According to r²SCAN, Ge3Pb2C3 (Fmm2) has a lowest optical phonon at the zone centre (negative if imaginary) of 78.46 cm⁻¹.

At the GGA-PBEsol level, cubic Mn2OsSn (F-43m) (remark: doubtful) shows a lowest optical phonon at the zone centre (negative if imaginary) of 187.2 cm⁻¹.

At the MACE-MPA-0 (machine-learned potential) level, rhombohedral TlAsS2 (R3m) shows a lowest optical phonon at the zone centre (negative if imaginary) of -55.77 cm⁻¹.

According to r²SCAN, monoclinic PbBe2ZnSe4 (Pm) has a lowest optical phonon at the zone centre (negative if imaginary) of 38.41 cm⁻¹.

At the GFN1-xTB (tight binding) level, tetragonal Ga4PAs2Sb (P-42m) shows a lowest optical phonon at the zone centre (negative if imaginary) of 53.39 cm⁻¹.

At the r²SCAN level, tetragonal Al3W2V (P4/mmm) (cell parameters taken from Ta3W2V) shows a lowest optical phonon at the zone centre (negative if imaginary) of 106.2 cm⁻¹.

At the PET-OMAD-S+D3(BJ) (machine-learned potential) level, tetragonal LiBa4CuC2O10 (I-42m) shows a lowest optical phonon at the zone centre (negative if imaginary) of 70.57 cm⁻¹.

At the r2SCAN+D3(BJ) level, monoclinic MgPb2I6 (C2/m) (uniaxial [010] strain of -3%) shows a lowest optical phonon at the zone centre (negative if imaginary) of 15.58 cm⁻¹.

According to HSEsol, orthorhombic Ti3O (Cmmm) has a lowest optical phonon at the zone centre (negative if imaginary) of 186.1 cm⁻¹.

At the PET-OMAD-S (machine-learned potential) level, B1 ZrC (biaxial ε∥ = +3%, (110) plane) shows a lowest optical phonon at the zone centre (negative if imaginary) of 329.4 cm⁻¹.

At the r²SCAN level, HfPt2Au (P4/mmm) (on the lattice of HfPt2Ni) shows a lowest optical phonon at the zone centre (negative if imaginary) of 118.5 cm⁻¹.

Experimentally, unstrained Al2TiO5 (Cmcm) has a refractive index of 2.06 (at 589 nm, greatest principal value). At the GGA-PBEsol level, β-Al2TiO5 (Cmcm) (+0.75% biaxial strain in the (100) plane) shows a lowest optical phonon at the zone centre (negative if imaginary) of 157.0 cm⁻¹, a mean electronic relative permittivity of 4.163 and a long-wavelength refractive index (mean over directions) of 2.040.

According to PET-MAD-S 1.6 (machine-learned potential), tetragonal W4PdSi5 (P4/mmm) has a lowest optical phonon at the zone centre (negative if imaginary) of 55.98 cm⁻¹.

According to r2SCAN+D3(BJ), monoclinic AlGaS2 (Cm) has a lowest optical phonon at the zone centre (negative if imaginary) of 70.61 cm⁻¹.

At the PET-MAD-S 1.6 (machine-learned potential) level, Ta3Ir4Cu (Pmmm) shows a lowest optical phonon at the zone centre (negative if imaginary) of 61.80 cm⁻¹.

According to SevenNet-0+D3(BJ) (machine-learned potential), trigonal BaTiP2O8 (P-3m1) has a lowest optical phonon at the zone centre (negative if imaginary) of -95.16 cm⁻¹.